First-principles data

chromium tin vanadium oxide CrSnVO6 (P42nm) by HSE => ε_∞ 6.41, refractive index 2.53, birefringence 0.142, normal-incidence reflectivity from ε_∞ 0.188, α_e 14.6 Å³ per formula unit
barium copper vanadium fluoride Ba2Cu2VF12 (P-1) by r2SCAN+U and HSE06 => ε_∞ 2.52, lattice contribution to the static dielectric constant 7.78, refractive index 1.59, birefringence 0.029, normal-incidence reflectivity from ε_∞ 0.051, α_e 18.4 Å³ per formula unit
lithium lanthanum nickel oxide LiLa4NiO8 (Cmmm) by HSE => ε_∞ 4.70, refractive index 2.17, birefringence 0.079, normal-incidence reflectivity from ε_∞ 0.136, α_e 24.0 Å³ per formula unit
scandium hafnium tungsten oxide ScHfWO6 (P42nm) by r2SCAN+U and HSE06 => ε_∞ 4.64, lattice contribution to the static dielectric constant 29.9, refractive index 2.16, birefringence 0.076, normal-incidence reflectivity from ε_∞ 0.134, α_e 14.1 Å³ per formula unit
Ga2S2Se (Cc) by HSE => ε_∞ 5.55, refractive index 2.36, birefringence 0.086, normal-incidence reflectivity from ε_∞ 0.163, α_e 16.8 Å³ per formula unit
BaB2S4 (Cc) by HSE => ε_∞ 4.38, refractive index 2.09, birefringence 0.153, normal-incidence reflectivity from ε_∞ 0.125, α_e 19.2 Å³ per formula unit
ScCr(BO3)2 (R-3) by r2SCAN+U and HSE06 => ε_∞ 3.70, lattice contribution to the static dielectric constant 6.64, refractive index 1.92, birefringence 0.093, normal-incidence reflectivity from ε_∞ 0.100, α_e 10.6 Å³ per formula unit
AgAsBaSe3 (C2/m) by r2SCAN and r2SCAN+rVV10 (remark: has imaginary modes) => ε_∞ 7.67, refractive index 2.77, birefringence 0.263, normal-incidence reflectivity from ε_∞ 0.220, α_e 27.6 Å³ per formula unit, maximum polar LO phonon wavenumber 286 cm^-1